Simulation summary

Ca$_{2}$GaNbO$_{6}$ (No. 87) (on the lattice of Sr2GaNbO6) was studied in DD-r²SCANH, where its calculated band gap equals 5.80 eV.
Within revPBE0, As$_{4}$Se$_{2}$S$_{3}$ (No. 15) (-3.6% uniaxial strain along [100]) is found to have a calculated band gap of 1.92 eV.
Pb$_{5}$SnS$_{5}$Se (No. 6) (-2% uniaxial strain along [100]) was studied in HSE06, where its calculated band gap equals 0.45 eV.
Within TASK, SbAs$_{3}$Se$_{6}$ (No. 11) is found to have a calculated band gap of 0.90 eV.
Within HSE06+D3, C$_{2}$N$_{2}$Te$_{2}$ (No. 19) (at 2 GPa) is found to have a calculated band gap of 2.82 eV.
Within rSCAN, GaAl$_{5}$P$_{4}$Sb$_{2}$ (No. 8) is found to have a calculated band gap of 0.91 eV.
NiAs-type NbS (P63/mmc) (at 2.5 GPa) was studied in PBEsol, where its calculated band gap equals 0.00 eV.
Within PBEsol+D3(BJ), Na$_{2}$Al$_{2}$As$_{3}$ (No. 14) (+2.4% biaxial strain in the (010) plane) is found to have a calculated band gap of 1.19 eV.